DFT results

Q: What does hybrid DFT (HSE06) give for Cs2Y2OF6 (#71)?
A: The atomic volume is 20.9 A^3/atom.

Q: What does r²SCAN+rVV10 give for MgV2O6·2H2O (#12)?
A: The formation energy per atom is -2.04 eV atom⁻¹.

Task: estimate the DFT (r2SCAN) result for manganese gallium selenide (Mn4GaSe8) (#216).
Answer: atomic volume 22.1 A^3/atom

Task: estimate the DFT (r2SCAN) result for Zr3Ir3SiP2 (P-62m).
Answer: bulk modulus K 229 GPa

Q: What does DFT (r2SCAN) give for the (110) surface of Ca5Ga6V4O24 (I4122) (remark: may be polar)?
A: The surface energy σ is 1.52 J m⁻².

Task: estimate the DFT (r2SCAN) result for the (100) surface plane of hafnium nitride (Hf8N5) (#115).
Answer: surface energy σ 1.78 J m⁻²

Task: estimate the the study of adsorption in HSE06 (starting from r²SCAN's structures) result for the (110) surface plane of palladium titanium oxide (PdTi2O6) (#136).
Answer: H adsorption energy (HSE06) -3.28 eV

Task: estimate the DFT (r2SCAN) result for intermetallic MgHfPtZn (#216).
Answer: atomic volume 16.9 A^3/atom

Task: estimate the hybrid DFT (HSE06) result for barium thorium zirconium oxide (Ba2ThZrO6) (#14).
Answer: magnetic moment per atom 0.00 μ_B/atom

Q: What does DFT (r2SCAN) give for bismuth osmium selenide (BiOsSe) (#14)?
A: The atomic volume is 21.4 A^3/atom.

Q: What does DFT (r2SCAN) give for Bi6O8S (#148)?
A: The formation energy per atom is -1.18 eV atom⁻¹.

Q: What does hybrid DFT (HSE06) give for nickel iron oxide (Ni11Fe2O14) (#2)?
A: The magnetic moment per atom is 0.30 μ_B/atom.

Task: estimate the hybrid DFT (HSE06) result for Ba8Zr3TiSe4S12 (#65).
Answer: calculated bandgap energy 1.03 eV

Task: estimate the DFT (r2SCAN) result for intermetallic La3Ni2RhZn3 (#189).
Answer: magnetic moment per atom 0.00 μ_B/atom

Q: What does DFT (r2SCAN) give for H_i in Be2AsN3 (#36)?
A: The H binding energy (one added atom) is -2.28 eV, the V(host + one H atom) − V(host) is 8.2 Å3 and the change in total magnetization of the cell upon insertion of one H atom is 1 Bohr magnetons.

Q: What does DFT (r2SCAN) give for ThFe2SiC (#63)?
A: The D_calc is 8.56 g/cc, the signed distance to the hull of all other phases (positive above) is -34 meV atom⁻¹, the crystal binding energy relative to isolated atoms is 5.94 eV atom⁻¹ and the N(E_F) is 0.14 per eV per atom.